First-principles data

AgGaTeS (Cc) by HSEsol -> net magnetization 0.00 μ_B/atom
CaGa2Se4 (Fddd) by HSE06 hybrid DFT -> net magnetization 0.00 μ_B/atom
cubic Na3SbSe4 (I-43m) by r2SCAN meta-GGA -> net magnetization 0.00 μ_B/atom
TiVB4 (P6/mmm) by r2SCAN meta-GGA -> net magnetization 0.00 μ_B/atom
Y2Si3 (Imm2) by r2SCAN meta-GGA -> net magnetization 0.00 μ_B/atom
LaSb3O9 (Cmcm) by r2SCAN meta-GGA -> net magnetization 0.00 μ_B/atom
Ta2PtSe7 (C2/m) by r2SCAN+D4 -> net magnetization 0.00 μ_B/atom
AlNbO4 (I41md) by HSE06 hybrid DFT -> net magnetization 0.00 μ_B/atom
Pd3Se2 (Cmcm) by r2SCAN meta-GGA -> net magnetization 0.00 μ_B/atom
Cu6Zn3As4S12 (P1) by r2SCAN meta-GGA -> net magnetization 0.00 μ_B/atom
LaScPt2Ge2 (P-3m1) by r2SCAN meta-GGA -> net magnetization 0.00 μ_B/atom
CuGeAsTe (R3m) by r2SCAN+rVV10 -> net magnetization 0.00 μ_B/atom
Na3CuCl4 (Pmn21) by r2SCAN meta-GGA -> net magnetization 0.00 μ_B/atom
TmNiSi2 (Cmcm) by r2SCAN meta-GGA (remark: 4f moments left out) -> net magnetization 0.00 μ_B/atom
(H3O)4HfTaF12 (P-1) by r2SCAN+rVV10 (remark: the magnetic order is undecided) -> net magnetization 0.03 μ_B/atom
SrPbO3 (P-1) by r2SCAN meta-GGA -> net magnetization 0.00 μ_B/atom
Sn8Ge7WF48 (Fmmm) by r2SCAN0 (remark: the magnetic order is undecided) -> net magnetization 0.03 μ_B/atom
AuHf8Zr7O32 (P1) by PBE0 (remark: the magnetic order is undecided) -> net magnetization 0.02 μ_B/atom
SrCa7Hf12O32 (Cm) by r2SCAN meta-GGA -> net magnetization 0.00 μ_B/atom
Ti3Se4 (P63/m) by r2SCAN meta-GGA -> net magnetization 0.01 μ_B/atom
ThB2C (R-3m) by r2SCAN meta-GGA -> net magnetization 0.00 μ_B/atom
matsubaraite (Sr4Ti5Si4O22) (C2/m) by r2SCAN+U -> net magnetization 0.00 μ_B/atom
Rh2SnGe (P21) by r2SCAN meta-GGA -> net magnetization 0.00 μ_B/atom
one-dimensional long-period superstructure PdCu3 (P4/mmm) by r2SCAN-L -> net magnetization 0.00 μ_B/atom